DFT results

tetragonal AgInTe₂ (I4̄2m) by PET-MAD-S 1.6+D3(BJ) (machine-learned potential) -> bulk modulus 20 GPa; vs expt.: AgInTe2 (chalcopyrite, I-42d): bulk modulus 29.6 GPa
orthorhombic CoAuIn (Imma) by PET-OMat-S (machine-learned potential) -> bulk modulus 94 GPa
tetragonal SrMgAl (P4/nmm) by PET-OMAD-S (machine-learned potential) -> bulk modulus 31 GPa
tetragonal Mg₂CuAgSb₂ (P4̄m2) by PET-OMAD-S (machine-learned potential) -> bulk modulus 66 GPa
monoclinic MgSnPAs (Cc) by PBEsol -> bulk modulus 55 GPa
monoclinic Cs₂KRbPt₂C₄ (Cm) by PBEsol -> bulk modulus 39 GPa
trigonal NbMoSi₂ (P3m1) by PBEsol -> bulk modulus 190 GPa
monoclinic In₂BNP₂ (Cm) by PET-MAD-S 1.6 (machine-learned potential) -> bulk modulus 103 GPa
cubic Cu₂C (Fm3̄m) by LDA -> bulk modulus 220 GPa
K2CaSnGeS4 (Cm) by PBEsol -> bulk modulus 27 GPa
rhombohedral La₂CoSn (R3m) by PBEsol -> bulk modulus 54 GPa
tetragonal TiTa₂Mo₅ (I4/mmm) by PBEsol -> bulk modulus 239 GPa